ScAl3N4 (Pm), (010) surface | band alignment in G0W0 (on r2SCAN's bands) | G₀W₀ ionization energy (IE) of the lowest-energy facet 6.35 eV | electron affinity χ of the lowest-energy surface from G_0W_0 0.99 eV
cubic pyrochlore Sc2Ge2O7 | DD-r2SCANH with spin-orbit coupling | calculated band gap 6.49 eV
Ga2AlTe3 (C2/m, #12) | r2SCAN+rVV10 | V/N 31.0 Å³ per atom
sperrylite (PtAs2), elements: metals | r²SCAN | lowest antisite pair formation energy 4.41 eV